Calculated properties

HSE06 gives Cd_Ga-Sn_Ga in alpha-gallium nitride (charge +1, spin 1/2, about Cs symmetry) a net spin on all the Cd atoms of 0.04 electrons, a net spin on all the Ga atoms of -0.03 electrons, a net spin on all the N atoms of 0.98 electrons and a net spin on all the Sn atoms of 0.00 electrons.
PBEsol on HSE06 geometries predicts that a Cd_Ge center in alpha-germanium (at the measured lattice, charge -1, spin 1/2, about Cs symmetry) (remark: probably depends on the cell's size; sensitive to the k-mesh) has a net spin on all the Cd atoms of 0.06 electrons and a net spin on all the Ge atoms of 0.94 electrons.
r2SCAN on HSE06 geometries gives a Cd_Si center in zinc blende Si0.5Ge0.5 [F-43m, No. 216] (an ordered alloy, charge -1, spin 1/2, about Cs symmetry) (remark: sensitive to the k-mesh) a net spin on all the Cd atoms of 0.09 electrons, a net spin on all the Ge atoms of 0.62 electrons and a net spin on all the Si atoms of 0.29 electrons.